Rh (fcc) sigma-3 (112)[1-10] symmetric tilt grain boundary containing Mo, area per solute atom of 0.71 nm²
functional: r²SCAN
remark: this method missed its lab check
solute segregation energy to the lowest-energy site from a substitutional site in bulk Rh (negative if bound): 0.06 eV

F at the coincidence interface of Rh(111) with N-terminated TiN(111), substituting on the most open Rh site, one solute atom per 1.00 nm², matched at 16:13 surface cells, rotated by 13.9°, TiN strained by -0.4% and -0.4%
functional: r²SCAN
remark: not checked against measurements; an idealized interface, with no sites tried inside the TiN; a lower, rearranged form isn't counted
dopant or impurity segregation energy, bulk Rh substitutional site as zero (negative if trapped): -0.44 eV

Al at the Rh(111)/α-quartz SiO2(0001) coincidence interface with O-terminated SiO2, solute on the most compressed Rh site, one per 0.81 nm², 13:4 cell match, 13.9° rotation, SiO2 strain -1.5% and -1.5%
functional: r²SCAN
remark: not checked against measurements; an idealized interface, with no sites tried inside the SiO2; a lower, rearranged form isn't counted
dopant or impurity segregation energy, bulk Rh substitutional site as zero (negative if trapped): -1.38 eV